Calculations on TiMoS4 (Cm, monoclinic) with LDA yield a density of states within about 0.2 eV of the Fermi level of 0.587 states/eV per atom, a shear modulus (Hill average) of 36.97 GPa and a Young's modulus (Hill average) of 93.82 GPa.

With PBEsol, we obtain for Ag5PS4ICl (Pm, monoclinic) a calculated band gap of 1.11 eV.